Crystal; Symmetry; System; Theory; Remark; Result
Mo; Im-3m; In on Mo's site at the top of the slip by 1/2[1-11] on (110); r²SCAN; not checked against measurements; "E_seg at the site nearest the fault plane, negative for binding -0.687 eV; Δγ per 1% of sites (dilute random solution estimate) -26.4 mJ/m²"
Si–Cl bond cleavage in SiCl2(OH)-Cl by HF in aqueous solution; -; 3 further explicit waters, etchant at 1 mol/L, associative path; r2SCAN-D4/SMD//B3LYP-D4; this method missed its lab check; "activation free energy at 25 °C (largest rise from the reactants or any earlier minimum) 41.7 kJ/mol; log10 of the pseudo-first-order Eyring rate constant per bond in s⁻¹ at 25 °C and 1 mol/L etchant 5.5"
an isolated pair of neutral Ar and Ga atoms; -; lowest electronic state found; scalar-relativistic r2SCAN; -; "splitting between the two lowest-energy electron configurations found (R = 0.2 Å) 0.01 eV; splitting between the two lowest-energy electron configurations found (R = 0.45 Å) 0.68 eV; splitting between the two lowest-energy electron configurations found (R = 0.5 Å) 0.14 eV; splitting between the two lowest-energy electron configurations found (R = 0.6 Å) 0.44 eV; splitting between the two lowest-energy electron configurations found (R = 2.6 Å) 0.95 eV; splitting between the two lowest-energy electron configurations found (R = 2.8 Å) 0.66 eV"
unsupported 5-cation-layer (111) slab cleaved from ferroelectric o-HfO2 (Pca21); -; polar axis c, with 1 HCl taken up on each face per 45 Å² cell; r2SCAN+rVV10; "not checked against measurements; includes the effect of the field from its faces' net charge"; "excess stress per surface in the direction of the 7.11 Å cell edge (positive values tensile) 1.65 N/m; excess stress per surface transverse to the 7.11 Å cell edge (positive values tensile) 1.95 N/m; excess shear stress per face along the 7.11 Å cell edge (absolute value) 0.12 N/m"
the gas-phase protolysis Ni(tmeda)Cl2 + HI → Ni(tmeda)ClI + HCl; -; tmeda: tetramethylethylenediamine; ωB97X-D3(BJ); -; "r(Ni–I) for the bond formed in the first product 2.52 angstrom; Mayer's bond order for the new nickel-iodine bond in the first-listed product 0.90; Hirshfeld charge of Ni in the first product 0.24 e; newly formed H–Cl bond distance in product 2 1.28 angstrom; MBO of the newly formed H–Cl bond in product 2 0.99"
bixbyite In2O3; Ia-3; interstitial Mg, charge +2, no free-carrier scattering, 1e20 defects/cm³; r2SCAN + T-matrix and Boltzmann transport; "this method missed its lab check on dopants that give free carriers; the defect's scattering is probably a little low"; κ_L (300 K, massless defect, IFC perturbation only) 11.6 W m-1 K-1
AlN(0001) with 0.75 ML OH and 0.25 ML H2O together capping every top Al atom; -; "Cl atom (in Cl3Hf; bonded to Hf; accepting an H bond from O; one of 3 alike) of reacted HfCl4 (split into Cl3Hf (on O) and Cl (with no bond to the surface)), coverage 1.00 per nm²"; r2SCAN on r2SCAN+rVV10 geometries; "the slab has an unscreened polarization field; the surface is metastable, as it has a lower form; other products may be lower"; "Bader effective charge of chlorine in the ground state -0.64 e; Bader charge on core-ionised Cl, counting the hole's positive charge 0.08 e; increase in the adsorbate's Bader electron population with the core hole (an overestimate of the charge transfer) 0.19; peak-to-peak variation of the initial-state chlorine 2p3/2 shift among like atoms 0.05 eV"
α-quartz SiO2(0001) with 9.7 geminal silanols per nm²; -; etch step (*O)2SiF2 + FNO(g) → (*O)SiF3 + *ONO (FNO breaking the Si-O back bond), 1.44 nm² cell; HSE06-D3(BJ)//r2SCAN+rVV10 with a ωB97M-V cluster correction; "r2SCAN+rVV10 missed its lab check on barriers; a lower path may exist"; "E_a (from the adsorbed state) 1.11 eV; saddle-point energy relative to the separated-reactant asymptote 0.79 eV; reverse barrier height 0.23 eV"
3C-SiC (F-43m) with As on 6.25% of the Si sites (3.0×10²¹ cm⁻³); -; periodic array of neutral dopants, at the undoped r2SCAN lattice, no spin-orbit coupling; LAK on r2SCAN geometries; not checked against measurements; "rigid-band E_F − E_CBM of the pure host at equal electron concentration 0.940 eV; DOS at the Fermi level in the rigid-band approximation (undoped host, same electron density) 5.6e+21 per eV per cm³"
the aqueous cleavage of the Ge-Ge bond of Ge(GeH3)(SiH3)(OH)-GeH3 (a cluster model of SiGe) by HF2⁻; -; 3 further explicit waters, etchant at 1 mol/L, direct path with no adduct; ωB97M-V/SMD//B3LYP-D4; this method missed its lab check; "electronic complexation energy (reactant complex minus separated reactants) -42.0 kJ/mol; electronic energy of the first intermediate relative to the separated reactants (with the bond broken and a new group on the center) 51.2 kJ/mol; electronic energy of the second transition state relative to the separated reactants (Ge-F forms and 3 H transfers) 80.0 kJ/mol; E_el(INT2, bond cleaved, new group on the center) − E_el(separated reactants) 73.1 kJ/mol; relative electronic energy of TS3 (transfer of 2 H, separated reactants = 0) 86.6 kJ/mol; electronic energy of the post-reaction complex with respect to the separated reactants -39.2 kJ/mol"
chlorine substituting for oxygen in amorphous indium gallium zinc oxide (In:Ga:Zn = 1:3:2); -; at an O site originally bonded to Ga at 1.82 Å, Zn at 1.99 Å, Zn at 2.00 Å, Zn at 2.02 Å, Fermi level at the conduction band minimum, against ½Cl2 and ½O2; r²SCAN; "a learned potential made the glass; not checked against measurements; one site in one model; includes a lasting rearrangement of the glass"; formation energy in charge state -1 2.91 eV
bare, unpassivated (0001) surface of the α polymorph of Al2O3; -; Hf atom (bonded to 4 N, and to 3 O of the surface) of intact adsorbed Hf(NEtMe)4, coverage 0.73 per nm²; r2SCAN ΔSCF on r2SCAN+rVV10 geometries; "not checked against measurements; less sure for a transition metal in a compound"; "Hf 4f7/2 binding energy shift relative to Hf bonded to 4 N in gas-phase Hf(NEtMe)4 1.81 eV; initial-state part of the Hf 4f7/2 shift (relative to Hf bonded to 4 N in gaseous Hf(NEtMe)4) 2.74 eV; final-state (screening) part of the Hf 4f7/2 shift (relative to Hf bonded to 4 N in gaseous Hf(NEtMe)4) -0.93 eV"
the gas-phase dissociative ionization e⁻ + GeCl3(OCH2CF3) → GeCl3 + OCH2CF3⁺ (rearranged) + 2 e⁻; -; -; ωB97M-V//ωB97X-D3(BJ); not checked against measurements; 0 K thermochemical threshold energy 11.40 eV
antipolar orthorhombic Hf0.5Zr0.5O2 (space group Pbca) in which gadolinium and scandium substitute for 6.25% and 6.25% of the cations, respectively, and 3.12% of the oxygen sites are left empty to compensate; -; stress-free, one quasi-random Hf14Zr14Gd2Sc2O62 cell; r2SCAN+rVV10; -; volume/cation 33.72 Å^3
wurtzite Al0.67Sc0.33N with 16.7% La on the cation sublattice; -; stress-free, one quasi-random Al24Sc16La8N48 cell, uniform polarization reversal through the layered hexagonal structure; HSE06 on r2SCAN+rVV10 geometries; -; calculated E_g (at the transition state) 2.12 eV
Si(100)-(2×1):H,OH (one of each per dimer, OH at the same end of every dimer in a row); -; "band of the Mo-Cl stretch of Cl bonded to Mo (mixed with the skeletal bend at Mo bonded to Cl and three O; one mode per cell) at the reacting site after the step O-H* + MoO2Cl2 → O-MoO2Cl* + HCl, 1.2 nm² cell"; r2SCAN+rVV10; the product may have lower forms; "avg. bond length (stretching bonds) 2.284 angstrom; Cartesian harmonic force constant k coupling the two atoms along their bond 14.5 eV/Å²; fraction of the band's vibrational character from the assigned motion 63 %"
amorphous oxide of In and Zn in the atomic ratio 1:5; -; O atom (bonded to 4 Zn at 1.93 to 2.00 Å) (the lower in coupling of 2 such), defect-free, quenched sample 1; r²SCAN; "such values missed their lab check; a learned potential made the glass"; "¹⁷O quadrupolar coupling constant C_Q -2.30 MHz; EFG asymmetry parameter η 0.67"
thermal ALD of TiAl on Al-terminated γ-TiAl(110) from Ti(N(CH3)2)4, then Al(CH3CH(CH2)CH3)3; -; doses: 10 Pa for 2 s then 100 Pa for 10 s, with 5 s purges; a mean-field microkinetic model on RPBE//rev-vdW-DF2 (worse than guessing on published processes); "this model missed its lab check; the model has no sink for the precursor's carbon, so any that stays limits growth; saturation is unsure, as dense layers rebuild the surface; no growth of TiAl; that may be false, as this functional puts deposition too far uphill"; "net Al loading per cycle at T = 400 °C 0.00 atoms/nm²; net Ti loading per cycle at T = 400 °C 0.00 atoms/nm²"
PtF4 adsorbed on Si-terminated PtSi(011) (axes b < a < c); -; -; detailed balance with unit sticking on rev-vdW-DF2; this method missed its lab check on binding energies; "desorption rate constant at 200 °C, log10(k/s⁻¹) -41.2; desorption rate constant at 300 °C, log10(k/s⁻¹) -31.2; desorption rate constant at 400 °C, log10(k/s⁻¹) -24.1"
low-density non-crystalline InGaZnO4 (mass density 5.53 g/cm³); -; Ga atom (bonded to 4 O at 1.84 to 1.91 Å), defect-free, quenched sample 8; LAK on r2SCAN geometries; "such values missed their lab check; a learned potential made the glass"; quadrupole interaction constant C_Q of the ⁷¹Ga nucleus 12.4 MHz
amorphous oxide with a metal composition of In:Ga:Zn = 4:2:3; -; "In atom (bonded to 5 O; to 6 O without the defect; 2.04 Å from the defect) at an O vacancy (charge +2; the missing O was bonded to 2 In, 1 Ga and 1 Zn; nearest metals In at 2.0 Å, Zn at 2.3 Å, Ga at 2.3 Å, In at 2.7 Å and In at 3.4 Å)"; r²SCAN; "such values missed their lab check, which had only other elements; a learned potential made the glass; the structure isn't a minimum in HSE06"; "quadrupole coupling constant C_Q of ¹¹⁵In 276 MHz; EFG asymmetry parameter η 0.15"
SiO2 on 4H-SiC(0001) and (000-1) (model 3); -; "C atom (bonded to 1 F at 1.43 Å and 3 Si at 1.89 Å; bonded to the added F; 0.8 Å into the 4H-SiC from the interface at the C face (000-1) of 4H-SiC) at a C dangling bond (backed by three Si) with added F (charge 0; at the interface at the C face (000-1) of 4H-SiC) in a stack"; PBEsol ΔSCF on HSE06 geometries; "atoms' shifts narrowly missed their lab check; one small model of the interface"; "ΔE_B(C 1s) relative to the mean E_B inside the 4H-SiC without the defect 1.98 eV; C 1s core-level shift in the initial-state approximation, relative to the average for atoms inside the 4H-SiC in the absence of the defect 1.62 eV; core-hole screening component of the carbon 1s XPS shift from the mean peak position inside the 4H-SiC without the defect 0.36 eV"
Ge(100)-(2×1), with one H on each dimer atom; -; SnCl4 adsorbed, 1.28 nm² cell, gas at 10 Pa; transition-state theory on optB88-vdW//r2SCAN+rVV10; not checked against measurements; base-10 logarithm of the equilibrium fractional coverage of the intact adsorbate at 250 °C, without reactions -7.8
the gas-phase dissociative electron attachment e⁻ + (CH2SiH3)2 → SiH3CH2CH2SiH2⁻ + H; -; parent molecule: 1,4-disilabutane; r2SCAN-D4//ωB97X-D3(BJ); not checked against measurements; 0 K thermochemical threshold energy 2.43 eV
CuAu-ordered GaAlAs2; P-4m2; Mo on Al's site, an ordered alloy; HSE; less sure for a partly filled d or f shell; "charge-state transition level (+/0) referenced to the VBM 0.97 eV; charge-state transition level (+/0) under the CBM 0.88 eV; charge-state transition level (0/-) referenced to the VBM 1.58 eV; charge-state transition level (0/-) under the CBM 0.27 eV"
A15 GeMo3; -; -; HSE; not checked against measurements; "A_FS (sum of spin-up and spin-down) 32.4 Å⁻²; average carrier speed at the Fermi level 7.52 ×10⁵ m/s; DOS at E_F 0.411 states/(eV atom)"
pristine Ru(0001); -; "C atom (bonded to H, 2 C and Hf; one of 9 alike) of intact adsorbed HfCp2Cl2, coverage 0.99 per nm²"; r2SCAN on r2SCAN+rVV10 geometries; at best metastable, as a reacted form is lower; "Bader effective charge of carbon in the ground state -0.03 e; Bader charge on core-ionised C, counting the hole's positive charge -1.29 e; increase in the adsorbate's Bader electron population with the core hole (an overestimate of the charge transfer) 0.74; peak-to-peak variation of the initial-state carbon 1s shift among like atoms 0.33 eV"
gas-phase reaction GaCl2(NMe2) → GaCl2 + NMe2; -; -; ωB97M(2)//PBE0-D3(BJ); not checked against measurements; bond dissociation enthalpy, ΔH_298 320.4 kJ/mol
calcium and titanium co-doped zinc blende GaN, 16.7 at.% Ca and 16.7 at.% Ti on the cation sublattice; -; stress-free, one quasi-random Ga32Ca8Ti8N48 cell; r2SCAN+rVV10; -; "Ga effective coordination number 3.9; mean Ga bond length 1.959 angstrom; Ti effective coordination number 3.9; mean Ti bond length 1.928 angstrom; Ca effective coordination number 4.0; mean Ca bond length 2.263 angstrom"
monoclinic Ga2O3; -; vacancy–nitrogen defect pair (V_O–N_O), charge 0, spin 1/2, on the O site with 3 Ga at a mean 1.91 Å and the O site with 4 Ga at a mean 2.01 Å, about Cs symmetry, nucleus: O with 3 Ga at 1.84 to 1.96 Å, 3.52 Å from the atom with the most spin, mean of 2 alike; r2SCAN on HSE06 geometries; "this charge is never the stable one; in a test radical the isotropic part was over 25% off the all-electron value"; "Fermi contact hyperfine coupling a_iso of ¹⁷O -12.7 MHz; ¹⁷O anisotropic HFCC A_aniso (A∥ = A_iso + 2A_aniso) -1.90 MHz"
V_O near the orthorhombic Hf0.5Zr0.5O2(100)/amorphous SiO2 interface; -; 3.0 Å into the orthorhombic Hf0.5Zr0.5O2 from interface 1, at a site bonded to 2 Hf + 2 Zr; r²SCAN; "one site in one model; the same calculation in HSE06 missed its lab check"; "effective correlation energy U_eff at charge state 0 0.83 eV; effective correlation energy U_eff at charge state -1 0.08 eV"
TaNi2; I4/mmm; r2SCAN structure; HSE06 + Boltzmann transport with a constant mean free path; "not checked against measurements; the lattice has imaginary phonons at 295 K in one or more functionals"; "transverse Lorentz-force magnetoresistance Δρ/ρ (mean over three axes, B × MFP = 100 T nm) 0.27 %; transverse Lorentz-force magnetoresistance Δρ/ρ (mean over three axes, B × MFP = 1000 T nm) 17 %; orbital Δρ_∥/ρ_0 averaged over three axes at Bℓ = 100 T·nm 0.13 %; orbital Δρ_∥/ρ_0 averaged over three axes at Bℓ = 1000 T·nm 8.0 %"